Simulation summary

compound & case & functional & remark & infrared intensity (per cell, summed over both in-plane directions) [km/mol] \\
\hline
α-quartz SiO2(0001) with a geminal silanol density of 9.7 nm⁻² & band of the umbrella of CH3 bonded to Si (3 modes per cell) at the reacting site after the step O-H* + SiMe3(NMe2) → O-SiMe3* + HNMe2, 1.4 nm² per periodic cell & PBEsol & not checked against measurements; the product may have lower forms; rough, from few k-points & 110 \\